Computed values

| Formula | Space group | Case | Theory | Remark | Result |
|---|---|---|---|---|---|
| SiC | - | B migration by the vacancy mechanism, 3C, on Si's site, paired with a vacancy of Si, charge 0, unpaired electrons: 1 | r2SCAN | this method missed its lab check | migration energy for three-dimensional diffusion 6.92 eV |
| Cs3NpO4(OH)2·3H2O | No. 15 | (11-1) surface, terminated by H over 2 Cs, CsO2, O, OH, 2 H, O3H, H, H and O2H | r2SCAN | - | surface energy γ 0.2 J/m2 |